Computed values

hexagonal tantalum nitride (space group P-6m2, #187), isostructural with WC, tensile axis [2-1-10], superposed isotropic pressure held at 8 GPa, remaining stresses relaxed, stress and strain with respect to the hydrostatically compressed crystal by DFT (r2SCAN) -> separation of the tantalum–nitrogen neighbours most extended by the load at 0% applied tensile strain 2.210 Å, separation of the tantalum–nitrogen neighbours most extended by the load at 1% applied tensile strain 2.217 Å, separation of the tantalum–nitrogen neighbours most extended by the load at 2.5% applied tensile strain 2.227 Å, separation of the tantalum–nitrogen neighbours most extended by the load at 5% applied tensile strain 2.246 Å, separation of the tantalum–nitrogen neighbours most extended by the load at 7.5% applied tensile strain 2.264 Å, separation of the tantalum–nitrogen neighbours most extended by the load at 10% applied tensile strain 2.283 Å